Formula	Symmetry	Case	Functional	Remark	net spin moment [μ_B/atom]
Cs2NiF4	I4/mmm	-	PBEsol+SOC	-	0.00
CaCoP2Rh	I-4m2, tetragonal	-0.75% biaxial strain in the (100) plane	BLYP	-	0.10
AgCu2Ni3	P-3m1, trigonal	-	r2SCAN+rVV10	-	0.24
HoSb2O4Cl	P4/mmm	-	r2SCAN	-	0.50
Mn6S3SeTe2	Cm, monoclinic	-	LDA	-	2.38
Al2FeMn2Ti2V	P-4m2, tetragonal	-	vdW-DF-C09	doubtful	0.68
Co4N	Pm-3m, cubic	at 8 GPa	LDA	-	1.19
Ac2KOsSe6	Fm-3m, cubic	-	HSE06	-	0.30